We ran PBE on the hexagonal WTiSi<sub>2</sub>(010) surface [P-6m2, No. 187] (7.4 Å film) and found that its WF is 3.90 eV.